Computed values

NbW2Mo3 (space group Cmmm), (010) surface, 4.7 Å film | HSE | near-Fermi-level density of states (DOS, window half-width ≈ 0.2 eV): 1.461 states/eV per atom
Ta-W-Mo compound Ta3W2Mo3 (space group Immm), (010) face, slab thickness = 6.7 Å | GGA-PBEsol | near-Fermi-level density of states (DOS, window half-width ≈ 0.2 eV): 0.938 states/eV per atom
alpha-magnesium sesquicarbide, (001) face, slab thickness = 3.7 Å | AM05 | CBM depth below vacuum: 1.81 eV
sodium lead iodide Na2PbI4 (space group Cmmm), Ag incorporated on the Pb sublattice, 1/4 substitution | HSE | calculated largest gap near E_F: 2.939 eV | calculated electronic gap between occupied and empty levels: 0.341 eV | net magnetic moment of the simulation cell (spin only): 1 Bohr magnetons | highest spin moment of any atom: 0.201 Bohr magnetons
palladium iron chloride PdFeCl4 (space group I-4), neutral Cl vacancy defect, 24-atom host supercell | B3PW91 (remark: doubtful) | calculated largest gap near E_F: 1.213 eV | calculated electronic gap between occupied and empty levels: 1.213 eV
ordered In0.6Al0.4As0.2Sb0.8 (space group I-4m2), (100) face, slab thickness = 6.7 Å | PET-MAD-S 1.6 (machine-learned potential) | E_surf: 0.56 J m⁻²
Y-Sc-Al compound YSc3Al4 (space group Im-3m) | SevenNet-0 (machine-learned potential) | V/N: 20.4 Å³/atom
manganese cobalt aluminum boride Mn2CoAl2B2 (space group Cmmm) | GGA-PBEsol | B_0: 220 GPa